According to r²SCAN, cubic Sr$_4$Ga$_3$Al$_3$O$_{12}$Te in P$\bar{4}$3n, #218 has a calculated band gap of 2.99 eV.
At the r²SCAN+rVV10, from the optical spectrum level, orthorhombic BaPb in Cmcm, #63 shows an intraband plasma frequency of 2.13 eV.
According to GGA-PBEsol, tetragonal germanium arsenide has an intrinsic resistivity at 300 K of 8.7 micro-ohm cm.
According to r²SCAN, tetragonal ErVO$_4$ (erbium orthovanadate) in I4$_1$/amd, #141 has an enthalpy of formation of -3.32 eV per atom.
According to r²SCAN, Zr3GeO8 in I-42m has a r2SCAN electronic dielectric constant of 4.79.
According to r²SCAN, K2CO2(CO3) in Amm2 (remark: without LO-TO splitting) has a highest phonon wavenumber at q = 0 (without LO–TO splitting) of 2402 1/cm.
At the r²SCAN+rVV10 level, Nb2C in P-3m1 shows a transport spin polarization (negative if minority spins dominate) of 0.0 %, an RMS Fermi velocity v$_F$,rms of 4.51 10⁵ m/s, a smallest unscreened plasma frequency for any polarisation direction of 3.02 eV, a resistivity–MFP product of 25.2 10⁻¹⁶ Ω m², a ρλ along the best axis of 23.0 10⁻¹⁶ Ω m² and a highest ρλ among the transport axes of 26.5 10⁻¹⁶ Ω m².
At the HSE level, tetragonal KAlTe$_2$ in I4/mcm, #140 shows a calculated band gap of 2.48 eV.
According to r²SCAN+rVV10, monoclinic Li$_2$AgBiBr$_6$ in C2, #5 has a largest squared coupling factor of the longitudinal thickness mode of 1.1 %, a largest d$_{33}$ over all crystal orientations of 9.7 pC/N, a piezoelectric coefficient e$_{33}$ along the direction of its maximum of 0.19 C/m², a maximum longitudinal piezoelectric voltage coefficient of 94.0 mV m/N, a d$_h$ of 8.0 pC/N and a maximum shear piezoelectric coefficient of 25.5 pC/N.
According to HSE, hexagonal W$_2$XeS$_4$ in P$\bar{6}$m2, #187 has a calculated lowest direct bandgap of 2.26 eV.
According to HSE, orthorhombic Na$_3$AlP$_2$ in Ibam, #72 has a calculated band gap of 2.20 eV.
At the PBEsol, at 300 K with vibrations level, Pd3Tl2S2 in R-3m shows an atomic volume at 300 K with phonon contributions (PBEsol) of 19.75 Å3/atom.
According to GGA-PBEsol, trigonal Y$_2$GaI$_2$ in P$\bar{3}$m1, #164 has a 300 K nanowire resistivity for a square cross section 8 nm on a side of 76.3 micro-ohm cm.
At the r²SCAN level, monoclinic Ca$_3$P$_2$ (calcium phosphide) in C2/m, #12 shows a total magnetic moment per atom of 0.00 μB/atom.
According to rev-vdW-DF2, rhombohedral CaSb$_2$Te$_4$ in R$\bar{3}$m, #166 has a theoretical density of 5.70 g cm⁻³ and a ΔE vs. competing phases of 36 meV atom⁻¹.
According to r²SCAN, hexagonal K$_2$SiH$_6$ (potassium hexahydridosilicate) in P6$_3$mc, #186 has a largest squared coupling factor of the longitudinal thickness mode of 2.5 %, a largest d$_{33}$ over all crystal orientations of 7.1 pC/N, a piezoelectric coefficient e$_{33}$ along the direction of its maximum of 0.22 C/m², a largest thin-film transverse piezoelectric coefficient e31,f of 0.05 C/m², a maximum longitudinal piezoelectric voltage coefficient of 124.0 mV m/N and a maximum piezoelectric energy-harvesting FOM (e$_{31}$,f)²/(ε_0ε_r) of 0.0 GPa.
At the r²SCAN+rVV10 level, K2BaCu3As3 in R-3c shows a hyperbolic bandwidth of 0.45 eV, a metric chroma (C*) of 9, a L* colour parameter of 60, a color coordinate a* of 9, a b* (yellowness/blueness) of 1 and a minimum principal-axis plasma energy ħω_p,min of 0.37 eV.
According to r²SCAN+rVV10, tetragonal CsCuICl$_2$ in I4/mcm, #140 has a volume per atom of 30.3 Å3/atom.
According to r²SCAN, trigonal Sr$_3$ZnSb$_2$O$_9$ in P$\bar{3}$m1, #164 has a total magnetic moment per atom of 0.00 μB/atom.
At the rev-vdW-DF2 level, CsSnP in P63mc shows a total magnetic moment per atom of 0.00 μB/atom.
According to r²SCAN with independent particles and r²SCAN's gap, where absorption reaches 1 per μm, tetragonal Li$_2$MgGeS$_4$ in P$\bar{4}$2m, #111 (gap: own, wavelength: 589, thickness: 500) (remark: by direct transitions alone, 0.62 eV above the indirect gap) has a photon energy at which the absorption coefficient reaches 1 μm⁻¹ of 4.15 eV.
According to HSE, tetragonal CsBaLaF$_6$ in I4mm, #107 has a calculated band gap of 7.38 eV.
According to r²SCAN, tetragonal Bi$_2$NbO$_4$(AsO$_4$) in I$\bar{4}$, #82 has a volume per atom of 13.1 Å3/atom.
At the PBEsol, for the best-conducting or the mean polarisation level, cubic CaTaN$_2$ in Fd$\bar{3}$m, #227 (wavelength: 555, thickness: 200) shows a ħω_p of the lowest plasmon (most conductive polarisation or polarisation average) of 2.04 eV.